Simulation summary

## cleavage of adsorbed SiF₂I₂ into adsorbed SiF₂I and one I adatom on the Si-terminated (021) face of TiSi₂ in the C49 structure (lattice constants ordered a < c < b)
rev-vdW-DF2 results
remark: not checked against measurements; a pose with a barely broken bond is lower
ΔE_rxn (species adsorbed separately): -1.44 eV

## (Ca, Ti) co-doped layered hexagonal GaN with 8.33% Ca and 8.33% Ti on the cation sites, layers held flat, stress-free, one quasi-random Ga40Ca4Ti4N48 cell
r²SCAN results
remark: not checked against measurements
energy relative to the wurtzite-type (B4) structure: 359.5 meV per formula unit

## free-standing InSe monolayer with Zn at the In site
rev-vdW-DF2 results
remark: a lower bound, as the guest's own compounds aren't counted; not checked against measurements
formation enthalpy of the neutral defect, ΔHf(q = 0), In-rich, Zn chemical potential set by hcp Zn: 0.72 eV
formation enthalpy of the neutral defect, ΔHf(q = 0), Se-rich, Zn chemical potential set by hcp Zn: -0.17 eV

## bare W(110), reaction Mo(cht)(CO)3 → C10H7MoO3* + H* (by C-H scission; Mo(cht)(CO)3 = tricarbonyl(cycloheptatriene)molybdenum), 1.13 nm² cell
RPBE//r²SCAN+rVV10 results
remark: r2SCAN+rVV10 missed its lab check on barriers
ETS − E(separated reactants): -2.25 eV